Calculated properties

detailed balance with unit sticking on rev-vdW-DF2 predicts that ZrCl4 adsorbed on Al-terminated D023-ZrAl3(110) (remark: this method missed its lab check on binding energies) has a desorption rate constant at 200 °C, log10(k/s⁻¹) of -7.7, a desorption rate constant at 300 °C, log10(k/s⁻¹) of -3.3 and a desorption rate constant at 400 °C, log10(k/s⁻¹) of -0.3.
detailed balance with unit sticking on r2SCAN+rVV10//rev-vdW-DF2 gives Al(CH2CHCH2)(CH3)2 adsorbed on the (10-11) facet of Ni2Al3 with Al as the terminating layer (remark: the same calculation in rev-vdW-DF2 missed its lab check on binding energies) a desorption rate constant at 200 °C, log10(k/s⁻¹) of -6.3, a desorption rate constant at 300 °C, log10(k/s⁻¹) of -1.9 and a desorption rate constant at 400 °C, log10(k/s⁻¹) of 1.2.
detailed balance with unit sticking on optB88-vdW//rev-vdW-DF2 gives Zn(C2H5)2 on Pt(111) (remark: the same calculation in rev-vdW-DF2 missed its lab check on binding energies; some starts fell apart, so it may be short-lived) a desorption rate constant at 200 °C, log10(k/s⁻¹) of -0.7, a desorption rate constant at 300 °C, log10(k/s⁻¹) of 2.2 and a desorption rate constant at 400 °C, log10(k/s⁻¹) of 4.2.
detailed balance with unit sticking on r2SCAN+rVV10//rev-vdW-DF2 gives HF on Ir(100) (remark: the same calculation in rev-vdW-DF2 missed its lab check on binding energies) a desorption rate constant at 200 °C, log10(k/s⁻¹) of 10.4, a desorption rate constant at 300 °C, log10(k/s⁻¹) of 10.7 and a desorption rate constant at 400 °C, log10(k/s⁻¹) of 10.9.
detailed balance with unit sticking on rev-vdW-DF2 predicts that PH3 adsorbed on Al/Cu-terminated θ-CuAl2(101) (remark: this method missed its lab check on binding energies) has a desorption rate constant at 200 °C, log10(k/s⁻¹) of 9.9, a desorption rate constant at 300 °C, log10(k/s⁻¹) of 10.9 and a desorption rate constant at 400 °C, log10(k/s⁻¹) of 11.5.
detailed balance with unit sticking on RPBE//rev-vdW-DF2 gives Al(CH2CHCH2)(C2H5)2 adsorbed on the (100) facet of NiAl with Al as the terminating layer (remark: the same calculation in rev-vdW-DF2 missed its lab check on binding energies; some starts fell apart, so it may be short-lived) a desorption rate constant at 200 °C, log10(k/s⁻¹) of 6.7, a desorption rate constant at 300 °C, log10(k/s⁻¹) of 9.0 and a desorption rate constant at 400 °C, log10(k/s⁻¹) of 10.5.
detailed balance with unit sticking on r2SCAN+rVV10//rev-vdW-DF2 gives SiH3OCH(CH3)2(ads) on the mixed Si–Ti termination of C54-TiSi2(131) (unit cell edges a < b < c) (remark: the same calculation in rev-vdW-DF2 missed its lab check on binding energies; some starts fell apart, so it may be short-lived) a desorption rate constant at 200 °C, log10(k/s⁻¹) of -2.9, a desorption rate constant at 300 °C, log10(k/s⁻¹) of 0.7 and a desorption rate constant at 400 °C, log10(k/s⁻¹) of 3.3.
detailed balance with unit sticking on rev-vdW-DF2 predicts that SiF2 adsorbed on Si-terminated HfSi(210) (axes b < c < a) (remark: this method missed its lab check on binding energies) has a desorption rate constant at 200 °C, log10(k/s⁻¹) of -2.4, a desorption rate constant at 300 °C, log10(k/s⁻¹) of 0.9 and a desorption rate constant at 400 °C, log10(k/s⁻¹) of 3.2.
detailed balance with unit sticking on r2SCAN+rVV10//rev-vdW-DF2 gives CH4 on the Al/Cu-terminated η2-CuAl(001) surface, with a the longest and b the shortest cell axis (remark: the same calculation in rev-vdW-DF2 missed its lab check on binding energies) a desorption rate constant at 200 °C, log10(k/s⁻¹) of 11.0, a desorption rate constant at 300 °C, log10(k/s⁻¹) of 11.1 and a desorption rate constant at 400 °C, log10(k/s⁻¹) of 11.1.
detailed balance with unit sticking on rev-vdW-DF2 gives iPr-dad adsorbed on Ni/Si-terminated NiSi(010) (axes b < a < c) (iPr-dad: 1,4-diisopropyl-1,4-diazabutadiene) (remark: this method missed its lab check on binding energies) a desorption rate constant at 200 °C, log10(k/s⁻¹) of -14.2, a desorption rate constant at 300 °C, log10(k/s⁻¹) of -8.3 and a desorption rate constant at 400 °C, log10(k/s⁻¹) of -4.1.
detailed balance with unit sticking on rev-vdW-DF2 gives Ru(CO)5* on Al/Ru-terminated RuAl(110) (remark: this method missed its lab check on binding energies; a pose with a barely broken bond is lower; some starts fell apart, so it may be short-lived) a desorption rate constant at 200 °C, log10(k/s⁻¹) of -26.0, a desorption rate constant at 300 °C, log10(k/s⁻¹) of -18.1 and a desorption rate constant at 400 °C, log10(k/s⁻¹) of -12.6.